First-principles data

Crystal & Case & Functional & Remark & Result \\
\hline
bare C54-TiSi2(001) & surface Ti atom (bonded to 8 Si, and to F of the adsorbate; 0.1 Å above the adsorbate-free surface's top heavy atom) beside reacted CF2 (split into CF (on Si and Ti) and F (on Ti)), coverage 0.64 per nm² & RPBE ΔSCF on r²SCAN+rVV10 geometries & its lab check passed, but had no case like this; the thin slab distorts; the surface is metastable, as it has a lower form; other products may be lower & XPS chemical shift of Ti 2p3/2 from the substrate component 1.14 eV \\
hydroxylated (001) surface of anatase TiO$_{2}$ with 4.7 terminal OH groups per nm² & surface Ti atom (bonded to 6 O; 1.5 Å below the adsorbate-free surface's top heavy atom) beside the adsorbed product of the step O-H* + Ti(OMe)4 → O-Ti(OMe)3* + MeOH, surface concentration Γ = 0.78 nm⁻² & r²SCAN ΔSCF on r²SCAN+rVV10 geometries & its lab check passed, but had no case like this; the real surface's full reconstruction is left out; the product may have lower forms; less sure, as electrons probably drifted into a level that the hole pulls down; less sure for a transition metal in a compound & XPS chemical shift of Ti 2p3/2 from the substrate component 0.03 eV; final-state (screening) contribution to the Ti 2p3/2 binding energy shift from the substrate line 0.17 eV \\
Ru(0001)-p(2×2)-O (θ = 1/4, hcp sites) & Ti atom (in Br3Ti; bonded to 3 Br, and to O and 2 Ru of the surface) of reacted TiBr4 (split into Br3Ti (on O and Ru) and Br (on Ru)), surface concentration Γ = 0.99 nm⁻² & r²SCAN ΔSCF on r²SCAN+rVV10 geometries & not checked against measurements; other products may be lower; less sure for a transition metal in a compound & E$_{B}$(Ti 2p3/2) + Φ(adsorbate-free surface) − E$_{B}$(Ti 2p3/2 of Ti bonded to 4 Br in gas-phase TiBr$_{4}$) -3.77 eV; initial-state Ti 2p3/2 binding energy shift (vs. Ti bound to 4 Br in gaseous TiBr$_{4}$, work function of the adsorbate-free surface added) -1.00 eV; final-state (FS) term of the Ti 2p3/2 CLS (ref. Ti bound to 4 Br in TiBr$_{4}$ gas, adsorbate-free surface WF added) -2.77 eV \\
pristine TiN (100) facet & surface Ti atom (bonded to 5 N, and to C of the adsorbate; 0.1 Å above the adsorbate-free surface's top heavy atom) beside intact adsorbed HCHO, surface concentration Γ = 0.86 nm⁻² & r²SCAN ΔSCF on r²SCAN+rVV10 geometries & its lab check passed, but had no case like this & XPS chemical shift of Ti 2p3/2 from the substrate component 0.30 eV; Ti 2p3/2 CLS in the initial-state approximation, relative to the substrate peak 0.25 eV; final-state (screening) contribution to the Ti 2p3/2 binding energy shift from the substrate line 0.05 eV \\
bare (110)-oriented tungsten surface & Ti atom (bonded to 4 Cl, and to 4 W of the surface) of intact adsorbed TiCl4, surface concentration Γ = 0.88 nm⁻² & RPBE ΔSCF on r²SCAN+rVV10 geometries & not checked against measurements; at best metastable, as a reacted form is lower; less sure for a transition metal in a compound & E$_{B}$(Ti 2p3/2) + Φ(adsorbate-free surface) − E$_{B}$(Ti 2p3/2 of Ti bonded to 4 Cl in gas-phase TiCl$_{4}$) -5.51 eV \\
(111) facet of Y$_{2}$O$_{3}$ in the bixbyite structure, hydroxylated to 3.1 bridging OH per nm² & Ti atom (in C6H18N3Ti; bonded to 3 N, and to O of the surface) of the adsorbed product of the step O-H* + Ti(NMe2)4 → O-Ti(NMe2)3* + HNMe2, surface concentration Γ = 0.52 nm⁻² & PBEsol ΔSCF on r²SCAN+rVV10 geometries & not checked against measurements; the product may have lower forms; less sure, as electrons probably drifted into a level that the hole pulls down; less sure for a transition metal in a compound & core-level Ti 2p3/2 binding-energy shift (relative to Ti bonded to 4 N in gaseous Ti(NMe2)4) -0.33 eV \\